Calculated properties

With r2SCAN meta-GGA, we obtain for MgGa₂SnN₄ (I4̄2m) an electron effective mass of 0.16 electron masses.